When Pca2₁ HfO2 with 3.12% Ca on cation sites, compensated by vacancies on 1.56% of O sites (-1% biaxial strain relative to the polar phase's (111) plane, lowest-energy orientation for this phase, one Hf31CaO63 SQS cell) is calculated with r2SCAN+rVV10, the mean atomic charge of Ca from Bader analysis is 1.57 e, the mean atomic charge of Hf from Bader analysis is 2.73 e and the mean atomic charge of O from Bader analysis is -1.37 e.

When the gas-phase reaction Hf(CH3O)3Cp + Si(OH)(CH3)(OSiH3)2 → Hf(OSi(CH3)(OSiH3)2)(CH3O)2Cp + CH3OH (second reactant: a molecular model of a silanol beside a methyl; surface modeled: a low-k organosilicate) is calculated with ωB97X-D3(BJ), the Δ‡S at 298 K and 1 bar (singlet PES, referenced to separated reactants) is -267.5 J/(mol K) and the ΔZPVE from the separated reactants to the singlet TS is 2.9 kJ/mol.

When single Fe atom on unsupported single-vacancy (SV) graphene, one C removed and the 3 vacancy-edge atoms exchanged for N is calculated with HSE06+rVV10 on r2SCAN+rVV10 geometries (remark: not checked against measurements; leaving the opening costs more), the through-plane migration barrier across the sheet from the landing site is 1.77 eV.

We ran harmonic transition-state theory on r2SCAN+rVV10//rev-vdW-DF2 on the reaction SiHOCH(CH2N(CH3)2)(CH3)* → SiOCH(CH2N(CH3)2)(CH3)* + H* on Ni/Si-terminated NiSi(111) (remark: the same calculation in rev-vdW-DF2 missed its lab check on barriers; the saddle has no imaginary mode on a rigid slab) and found that its log10 of the backward rate constant in site⁻¹ s⁻¹ at 300 °C and unit coverages is -0.7.

We ran r2SCAN+rVV10 on free-standing HfO2(111) (cubic P-43m parent phase, thickness of 5 cation layers) (H2O adsorbed on both faces, 4 per 44 Å² on each) (remark: not checked against measurements; the film left that phase as it relaxed, and what it became depends on the search) and found that its surface excess energy per unit area relative to the parent crystal and gaseous H2O at 0 K, averaged over both sides is -0.369 J/m^2 and its ΔE vs. bulk m-phase (P21/c) and free H2O at 0 K is 49.9 meV per cation.

When the reaction CH3C* → CH3* + C* on Sc/Si-terminated ScSi(010) (axes c < a < b) is calculated with optB88-vdW//rev-vdW-DF2 (remark: not checked against measurements; the program warned about an electronic state), the reaction energy E_rxn, non-interacting separate adsorbates is 0.36 eV.

We ran rev-vdW-DF2 on a single substitutional As impurity in the surface plane of W(110) (remark: this method missed its lab check on pure metals) and found that its reaction energy of As-for-W substitution by AsH3 gas, with 3/2 H2(g) and solid W as by-products is -2.05 eV and its impurity segregation energy, E(this site) − E(same site type 4.4 Å deep) is -2.84 eV.

When surface decomposition of CH2CH* to CH2C* + H* on the Si termination of tetragonal-phase WSi2(112) is calculated with optB88-vdW//rev-vdW-DF2 (remark: not checked against measurements; the surface itself rearranges), the reaction energy E_rxn, non-interacting separate adsorbates is -0.14 eV.

We ran DFT-r2SCAN on an extra aluminum atom in sp² amorphous BN (q = +3, ensemble mean over amorphous models, lowest-energy site in each) (remark: the glass is a bond-switching model) and found that its QB(Al) is 2.51 e and its total spin moment M_tot is 0 μB.

When L21 Ni2NbAl is calculated with DFT-PBEsol (remark: not checked against measurements; the lattice has imaginary phonons at 295 K in one or more functionals), the Fermi surface area (both spin channels included) is 24.3 Å⁻², the ⟨vF⟩ is 3.67 ×10⁵ m/s and the DOS at EF is 0.561 states/(eV atom).

We ran HSE06-D3//r2SCAN+rVV10 on Si0.5Ge0.5(100)-(2×1) with H-capped dimers (one H per dimer atom) and adsorbed NO (coverage 0.82 per nm², reacted: its N on 1 Ge and 1 Si, inserted into a surface bond, and in the surface 1 Ge-Si bond opened) (remark: not checked against measurements; one random arrangement of the alloy; other products may be lower) and found that its energy change on reactive adsorption of the gas-phase molecule (negative if exothermic) is -0.92 eV.

When gaseous SiF2(NH2) (name: amidodifluorosilicon) is calculated with CCSD(T)//ωB97X-D3(BJ) (remark: not checked against measurements), the first vertical ionization energy is 8.86 eV, the ionization energy (adiabatic) is 7.52 eV, the vertical electron affinity is 0.94 eV, the EA_adiab is 1.71 eV and the vertical detachment energy of the anion is 2.59 eV.

When the gas-phase ion-pair formation e⁻ + GeMe3Cl → GeMe2Cl⁺ + CH3⁻ + e⁻ is calculated with ωB97M-V//ωB97X-D3(BJ) (remark: not checked against measurements), the 0 K thermochemical threshold energy is 10.25 eV.

We ran r2SCAN+rVV10 on the etch step HCl(g) → Cl (held as an anion, near the surface but with no covalent bond to it) + H (on 1 O) (HCl splitting its H-Cl bond, starting over Ga and O) on amorphous InGaZnO4 with 6.9 OH per nm² (1.16 nm² cell) (remark: not checked against measurements; one patch of a glass that a learned potential made; other bonds change too; the surface is metastable, as it has a lower form) and found that its energy of the lowest-lying product found for the same dissociation relative to the separated reactants (connectivity may differ from that written) is -1.93 eV.

We ran scalar-relativistic CCSD(T) on the B + V system (two neutral atoms in free space) (lowest-lying state found, central collision (b = 0), energy in the centre-of-mass frame) (remark: not checked against measurements) and found that its minimum internuclear distance at a collision energy of 3000 eV is 0.1853 angstrom.

We ran r2SCAN+rVV10//rev-vdW-DF2 on surface-bound SiF4 on silicon-terminated NiSi2(111) (remark: the same calculation in rev-vdW-DF2 missed its lab check) and found that its adsorption energy, with more negative values meaning stronger binding is -0.25 eV and its formation energy w.r.t. HF(g) + SiH4(g) + H2(g) is -5.78 eV.

We ran transition-state theory on rev-vdW-DF2//r2SCAN+rVV10 on the reaction Hf(NO3)4 → Hf(NO3)3* + NO3* on hydroxylated monoclinic ZrO2(-111), with 4.5 bridging OH per nm² (1.33 nm² cell, gas at 10 Pa) (remark: this method missed its lab check on sticking probabilities; a higher saddle may lie on the way; includes a rearrangement of the surface; the adsorbed molecule has a nearly broken bond; the product can fall back, so it assumes a further step that takes 1 s) and found that its base-10 logarithm of the per-site net rate in s⁻¹ at 150 °C, assuming no competing reactions is -2.4, its base-10 logarithm of the per-site net rate in s⁻¹ at 250 °C, assuming no competing reactions is -1.8, its base-10 logarithm of the per-site net rate in s⁻¹ at 350 °C, assuming no competing reactions is -1.4 and its base-10 logarithm of the per-site net rate in s⁻¹ at 450 °C, assuming no competing reactions is -1.2.

When a t-Hf0.5Zr0.5O2 (001) slab in vacuum (P42/nmc, 6 cation layers) (1 H2O adsorbed on each side of the slab per 26 Å² cell, Hf and Zr on alternating planes, indexed to a 3.6 × 3.6 × 5.2 Å bulk cell) is calculated with r2SCAN+rVV10 (remark: not checked against measurements; the film left that phase as it relaxed, and what it became depends on the search; sensitive to the arrangement of H), the average bond length in cation layer 1 from the surface with the higher vacuum level is 2.110 angstrom, the average bond length in cation layer 2 from the surface with the higher vacuum level is 2.134 angstrom, the average bond length in cation layer 3 from the surface with the higher vacuum level is 2.139 angstrom, the average bond length in cation layer 4 from the surface with the higher vacuum level is 2.139 angstrom, the average bond length in cation layer 5 from the surface with the higher vacuum level is 2.135 angstrom and the average bond length in cation layer 6 from the surface with the higher vacuum level is 2.114 angstrom.

We ran transition-state theory on rev-vdW-DF2//r2SCAN+rVV10 on the reaction O-H* + Mo(NtBu)2(NMe2)2 → O-Mo(NtBu)(NHtBu)(NMe2)2* (Mo(NtBu)2(NMe2)2 = bis(tert-butylimido)bis(dimethylamido)molybdenum) on OH- and NH-terminated β-Si3N4(0001) (6.0 OH/nm², 6.0 NH/nm²) (1.50 nm² surface unit cell, gas-phase pressure of 10 Pa) (remark: this method missed its lab check on sticking probabilities; a lower path may exist; the product can fall back, so it assumes a further step that takes 1 s; the slab has a lower form; with estimated vibrations) and found that its base-10 logarithm of the per-site net rate in s⁻¹ at 150 °C, assuming no competing reactions is -6.7, its base-10 logarithm of the per-site net rate in s⁻¹ at 250 °C, assuming no competing reactions is -8.8, its base-10 logarithm of the per-site net rate in s⁻¹ at 350 °C, assuming no competing reactions is -10.3 and its base-10 logarithm of the per-site net rate in s⁻¹ at 450 °C, assuming no competing reactions is -11.3.

We ran DFT-r2SCAN on the O2 interstitial in amorphous In-Zn oxide with a cation ratio of In:Zn = 1:5 (at a site beside a void where it rests at charge 0 as a triplet O2 molecule, with O bonded to In at 2.62 Å, and O bonded to Zn at 2.44 Å) (remark: a learned potential made the glass; not checked against measurements, and a related check on crystals missed; one site in one model; includes a lasting rearrangement of the glass) and found that its correlation energy U is 0.85 eV.

We ran CCSD(T)//ωB97X-D3(BJ) on the electron-induced loss of a singly charged chlorine cation from gas-phase MoHCl4 leaving neutral MoHCl3 and 2 free electrons (remark: not checked against measurements) and found that its 0 K thermochemical threshold energy is 15.18 eV.

When a Ga atom (bonded to 5 O at 1.88 to 2.08 Å; 0.4 Å into the β-Ga2O3 from the interface) in a stack of β-Ga2O3(-201) capped with amorphous Al2O3 is calculated with PBEsol ΔSCF on HSE06 geometries (remark: atoms' shifts narrowly missed their lab check; one small model of the interface; the glass has partly ordered), the Ga 2p BE shift vs. the mean BE inside β-Ga2O3 is -0.04 eV, the initial-state part of the Ga 2p shift (relative to the mean line inside the β-Ga2O3) is -0.06 eV and the final-state (screening) part of the Ga 2p shift (relative to the mean line inside the β-Ga2O3) is 0.02 eV.

When gaseous MoF2(OH)3 is calculated with ωB97M-V//PBE0-D3(BJ), the ground-spin-state multiplicity is 2.

When the aqueous cleavage of the Si-O bond of Si(OH)2-O in the ring Si(OH)2O(SiH2O)4 (a cluster model of SiO2) by acid hydrolysis with H3O⁺ (1 M etchant, 3 more waters treated explicitly, associative channel) is calculated with LC-ωPBE-D3(BJ)/SMD//B3LYP-D4 (remark: this method missed its lab check; probably too high, as the hydronium must stay beside the bond), the Gibbs free energy of the reactant complex relative to the separated reactants at 25 °C is 27.6 kJ/mol, the Gibbs energy of activation Δ‡G for TS1 measured from the isolated reactants (formation of the Si-O bond, 25 °C) is 77.5 kJ/mol, the relative Gibbs energy of intermediate 1 (adduct, 25 °C, separated reactants = 0) is 76.8 kJ/mol, the ΔG of TS2 vs. separated reactants (H transfer, 25 °C) is 84.2 kJ/mol, the relative free energy at 25 °C of the adduct formed as the second intermediate, with the sum of the isolated reactants set to zero is 83.7 kJ/mol and the Gibbs free energy at 25 °C of the 3rd activated complex (Si-O bond scission plus 2 hydrogen transfers) minus that of the isolated reactants is 83.4 kJ/mol.